{"compound": "Na adatom on free-standing 1L 1H-TaS2 with one top-face S atom exchanged for O", "system": "at the energy maximum along the penetration reaction coordinate", "method": "rev-vdW-DF2", "shortest Na-Ta distance [Å]": 3.15, "energy required to deform the sheet [eV]": 4.87}